With r2SCAN, we obtain for Hf2Zr3N4 (hafnium zirconium nitride) (C2/m, No. 12) a mass per unit volume of 9.58 g/cm3, a decomposition energy ΔEd (compound minus competing phases) of 30 meV/atom, a cohesive energy per atom of 7.18 eV atom⁻¹ and a density of states at the Fermi level of 0.44 per eV per atom.

Calculations on CdGeO3 (C2/c, No. 15) with r2SCAN yield a mass per unit volume of 5.94 g/cm3, a decomposition energy ΔEd (compound minus competing phases) of 5 meV/atom and a cohesive energy per atom of 4.33 eV atom⁻¹. Experimentally, it has a density of 5.7 g/cm³ (diopside type, direct density measurement).

With r2SCAN, we obtain for FeB-type PtY a mass per unit volume of 10.69 g/cm3, a decomposition energy ΔEd (compound minus competing phases) of -95 meV/atom, a cohesive energy per atom of 6.25 eV atom⁻¹ and a density of states at the Fermi level of 0.57 per eV per atom.

Calculations on Sc6SiSe5 (C2/m, No. 12) with r2SCAN yield a mass per unit volume of 4.67 g/cm3, a decomposition energy ΔEd (compound minus competing phases) of -7 meV/atom, a cohesive energy per atom of 5.16 eV atom⁻¹ and a density of states at the Fermi level of 0.50 per eV per atom.